Calculated properties

Nb8Pd (Fmmm), (001) surface, 13.7 Å film
functional: PET-OMAD-S (machine-learned potential)
surface energy γ: 2.39 J/m²

KCaAs(100) surface (P4/nmm, #129), 7.6 Å film
functional: HSE03
computed minimum direct band gap: 1.151 eV